DFT results

| formula | symmetry | system | functional | remark | result |
|---|---|---|---|---|---|
| Sc2CoAs | Amm2 | Zn substituting for As, 1 in 6 | N12 | - | DOS near E_F (about ±0.4 eV) 0.725 states/eV per atom |
| AgScSrSe₃ | Cmcm | - | r2SCAN meta-GGA | - | enthalpy of formation -1.61 eV/atom |
| PtCo₂Te₆(112̄0) surface | P3̄1m | 13.4 Å thick layer | HISS | - | vacuum work function 5.59 eV |
| AgEuSeF | - | (101)-oriented film, approx. thickness 11 Å, Te instead of the outermost Se | DFT (PBEsol) | - | magnetic moment per atom 1.74 μB per atom |
| Hf5Si3 | P63/mcm | V substituting for Si, 1 in 12 | DFT (PBEsol) | - | DOS near E_F (about ±0.4 eV) 0.591 states/eV per atom |
| AlCu₂Ti(110) surface | Fm3̄m | 6.3 Å thick layer | HSE06 hybrid DFT | - | calculated energy gap 0.00 eV |
| Cu₅Co₃Ru₂ | P6̄m2 | - | PET-OMat-S (machine-learned potential) | - | VRH shear modulus G 77.22 GPa; Young's modulus (Voigt–Reuss–Hill average) 200.3 GPa; elastic tensor component C11 286.7 GPa; elastic tensor component C12 119.2 GPa; elastic tensor component C13 95.25 GPa; elastic tensor component C33 288.3 GPa |
| Ga₄IrFeY₂(010) surface | Amm2 | 8.4 Å thick layer | r2SCAN meta-GGA | not the ground state | magnetic moment per atom 0.35 μB per atom |
| Pt₂Nb₃TiTa₂ | C2 | - | SOGGA | - | mean atomic volume 16.5 Å³/atom |
| double perovskite OsFeCa₂O₆(010) surface | P2₁/c | 8.3 Å thick layer | DFT (PBEsol) | doubtful | max. atomic spin moment m_s 3.293 Bohr magnetons |
| CaRhN | P42/mmc | - | r²SCAN+SOC | - | DOS near E_F (about ±0.4 eV) 0.394 states/eV per atom |
| La3Cu2Al3 | P21/m | Zn substituting for Al (9-fold site), 1 in 12 | r²SCAN+SOC | doubtful: it includes the strain energy of another functional's geometry | energy of substitution 0.21 eV |
| MgScNO | P4/mmm | neutral O vacancy, 32-atom cell, from the pure elements | HSE06 hybrid DFT | doubtful: it includes the strain energy of another functional's geometry | formation energy 6.66 eV |
| MnFe5Pt2Ni8 | P1 | - | MACE-MPA-0 (machine-learned potential) | - | enthalpy of formation -0.10 eV/atom |
| InAg₃Ba | I4mm | - | r2SCAN meta-GGA | - | lattice parameter along the a axis 5.067 Å; unit cell dimension c 10.20 Å; crystal density 7.300 g/cm³; mean nearest-neighbour (NN) spacing 2.932 Å; avg. distance from Ag to its 4 NNs 2.791 Å |
| Hf₂CN(101) surface | I4₁/amd | 8.1 Å thick layer | HSE06 hybrid DFT | - | vacuum work function 2.19 eV |
| CuC₄N₂H₄Cl₂ | - | neutral C-on-N antisite (CN) in a sheet, supercell of 26 atoms | WC | - | electron affinity (EA) 4.84 eV |
| RhPt3 | R-3m | - | MACE-MPA-0 (machine-learned potential) | - | enthalpy of formation -0.01 eV/atom |
| HfCu₂Mg₂SiO₈ | C2/m | - | DFT (PBEsol) | - | magnetic moment per atom 0.14 μB per atom |
| PtSn₂S₅Se | - | neutral vacant S site (VS) (site 3 of 5) in a sheet, 27-atom cell, μ_i = μ_i(pure element) | r2SCAN meta-GGA | - | formation energy 1.99 eV |
| IrN2 | P21/c | Ag substituting for Ir, 1 in 16 | mBEEF | doubtful: it includes the strain energy of another functional's geometry | energy of substitution 3.01 eV |
| ordered Cs₁.₅KLi₀.₅Bi | R3̄m | - | DFT (PBEsol) | - | elastic tensor component C44 3.75 GPa; maximum zone-centre vibrational frequency of the computational cell 423.5 cm^-1; ν_H 0.265; longitudinal sound velocity v_l (polycrystalline) 2.118 km s⁻¹; polycrystalline transverse sound velocity 1.197 km s⁻¹; Debye temperature derived from elastic moduli 113.7 K |
| HfSTe | P2/m | nanosheet, 4 layers thick | r²SCAN+D3(BJ) | doubtful | vacuum work function 5.04 eV |
| SnSO | Imma | - | MACE-MPA-0 (machine-learned potential) | - | mean atomic volume 19.1 Å³/atom |